Calculated properties

PtPd [I41/amd]
functional: PBE
near-Fermi-level density of states (DOS, window half-width ≈ 0.2 eV): 2.005 states/eV per atom
average band velocity magnitude at E$_{F}$: 2.628 10⁵ m/s

cubic dimercury oxide [Pn$\bar{3}$m], at 2 GPa
functional: PBE
remark: doubtful
near-Fermi-level density of states (DOS, window half-width ≈ 0.2 eV): 0.221 states/eV per atom

CuPt-ordered Ga$_{2}$AsSb, under uniaxial strain of -3% in the [0001] direction
functional: LDA
near-Fermi-level density of states (DOS, window half-width ≈ 0.2 eV): 0.038 states/eV per atom

Nb3Mo3Al2 [R32], -2% biaxial strain in the (0001) plane
functional: PBEsol
near-Fermi-level density of states (DOS, window half-width ≈ 0.2 eV): 0.950 states/eV per atom
strain-induced change in total energy: 13.76 meV per atom
average in-plane normal stress (+ tensile, − compressive): -6.844 GPa

HfMoS$_{4}$, sheet
functional: PBE
near-Fermi-level density of states (DOS, window half-width ≈ 0.2 eV): 0.595 states/eV per atom
spin polarisation near the Fermi level: 2.68 %

trigonal CrNiTe$_{2}$ [P$\bar{3}$m1]
functional: PBE
near-Fermi-level density of states (DOS, window half-width ≈ 0.2 eV): 0.634 states/eV per atom
average band velocity magnitude at E$_{F}$: 3.918 10⁵ m/s
spin polarisation near the Fermi level: 36.05 %
largest atomic spin magnetic moment: 2.652 Bohr magnetons

ReSTe [P-6m2]
functional: LDA
near-Fermi-level density of states (DOS, window half-width ≈ 0.2 eV): 0.849 states/eV per atom

monoclinic NiAl$_{2}$ [P2$_{1}$/m], [100]–[010] shear strain: +3.38%
functional: r2SCAN
near-Fermi-level density of states (DOS, window half-width ≈ 0.2 eV): 0.413 states/eV per atom